Computed values

Q: What does transition-state theory on rev-vdW-DF2//r2SCAN+rVV10 give for the reaction [C7H17NO2Si]H* + Ru(EtCp)2 → [C7H17NO2Si]Ru(EtCp)* + EtCpH (Ru(EtCp)2 = bis(ethylcyclopentadienyl)ruthenium) at a full inhibitor layer of (3-aminopropyl)triethoxysilane (bound by APTES + H* → SiC7H18NO2* + C2H6O; 0.7 per nm²) on SiOCH, modeled as methylated amorphous SiO$_2$ with 2.8 Si-CH$_3$ and 1.4 OH per nm² (1.45 nm² periodic slab, gas held at 10 Pa) (remark: not checked against measurements; an unconfirmed saddle; one patch of a glass that a learned potential made; the separated products may be too high; the slab may have a lower form; with estimated vibrations)?
A: The log10 of the site-normalised net rate (s⁻¹) at 150 °C, parallel reactions not considered is -21.3, the log10 of the site-normalised net rate (s⁻¹) at 250 °C, parallel reactions not considered is -16.4 and the log10 of the site-normalised net rate (s⁻¹) at 350 °C, parallel reactions not considered is -13.1.

Task: estimate the transition-state theory on rev-vdW-DF2//r2SCAN+rVV10 result for the reaction Ru(tmm)(CO)3 → C7H5O3Ru* + H* (by C-H scission; Ru(tmm)(CO)3 = tricarbonyl(trimethylenemethane)ruthenium) at a full inhibitor layer of ethanol (bound by EtOH → C2H5O* + ½ H2; 6.7 per nm²) on clean (110) surface of tungsten (1.48 nm² periodic slab, gas held at 10 Pa) (remark: not checked against measurements; assumes that the H is carried off; from a constrained structure, not a true saddle; the inhibitors move aside, over an unknown barrier; the top may be a constrained point on the way into the layer; with estimated vibrations).
Answer: log10 of the site-normalised net rate (s⁻¹) at 150 °C, parallel reactions not considered -34.0, log10 of the site-normalised net rate (s⁻¹) at 250 °C, parallel reactions not considered -28.1 and log10 of the site-normalised net rate (s⁻¹) at 350 °C, parallel reactions not considered -24.1

Task: estimate the transition-state theory on optB88-vdW//r2SCAN+rVV10 result for the reaction MoO2(acac)2 → MoO2(acac)* + acac* (MoO2(acac)2 = bis(acetylacetonato)dioxomolybdenum) on clean (0001) surface of ruthenium (1.57 nm² periodic slab, gas held at 10 Pa) (remark: r2SCAN+rVV10 missed its lab check on sticking probabilities; a bond of the adsorbed molecule is much longer than in the gas; a higher saddle may lie on the way; an unconfirmed saddle; with estimated vibrations).
Answer: log10 of the site-normalised net rate (s⁻¹) at 150 °C, parallel reactions not considered 3.8, log10 of the site-normalised net rate (s⁻¹) at 250 °C, parallel reactions not considered 3.3, log10 of the site-normalised net rate (s⁻¹) at 350 °C, parallel reactions not considered 2.8 and log10 of the site-normalised net rate (s⁻¹) at 450 °C, parallel reactions not considered 2.4

Q: What does transition-state theory on ωB97M-V//r2SCAN+rVV10 give for the reaction O-H* + HfCpCl3 → O-HfCl3* + CpH (HfCpCl3 = trichloro(cyclopentadienyl)hafnium) at a full inhibitor layer of (dimethylamino)trimethylsilane (bound by SiMe3(NMe2) + H* → SiC3H9* + C2H7N; 2.5 per nm²) on amorphous HfO2 with 6.7 OH per nm² (1.19 nm² cell, gas at 10 Pa) (remark: not checked against measurements; one patch of a glass that a learned potential made; with estimated vibrations)?
A: The log10 of the site-normalised net rate (s⁻¹) at 150 °C, parallel reactions not considered is -12.2, the log10 of the site-normalised net rate (s⁻¹) at 250 °C, parallel reactions not considered is -10.5 and the log10 of the site-normalised net rate (s⁻¹) at 350 °C, parallel reactions not considered is -9.3.

Task: estimate the transition-state theory on optB88-vdW//r2SCAN+rVV10 result for the reaction Si2Cl6 → Si(SiCl3)Cl2* + Cl* at a full inhibitor layer of aniline (bound by aniline → C6H6N* + ½ H2; 5.4 per nm²) on clean (111) surface of copper (1.48 nm² periodic slab, gas held at 10 Pa) (remark: not checked against measurements; a surface atom is drawn up, over an unknown barrier; from a constrained structure, not a true saddle; its electronic state is in doubt; the final products' energy is unknown; with estimated vibrations).
Answer: log10 of the site-normalised net rate (s⁻¹) at 250 °C, parallel reactions not considered -23.3, log10 of the site-normalised net rate (s⁻¹) at 400 °C, parallel reactions not considered -18.2 and log10 of the site-normalised net rate (s⁻¹) at 550 °C, parallel reactions not considered -14.8

Task: estimate the transition-state theory on optB88-vdW//r2SCAN+rVV10 result for the reaction [C4H9S]* + MoO2Br2 → Br* + [C4H9S]MoO2Br at a full inhibitor layer of butanethiol (bound by BuSH → C4H9S* + ½ H2; 5.6 per nm²) on TiN (100), bare (1.78 nm² periodic slab, gas held at 10 Pa) (remark: not checked against measurements; from a constrained structure, not a true saddle; other bonds change too; the reference layer relaxed to a lower form; the top may be a constrained point on the way into the layer; with estimated vibrations).
Answer: log10 of the site-normalised net rate (s⁻¹) at 250 °C, parallel reactions not considered -16.6, log10 of the site-normalised net rate (s⁻¹) at 400 °C, parallel reactions not considered -13.3 and log10 of the site-normalised net rate (s⁻¹) at 550 °C, parallel reactions not considered -11.2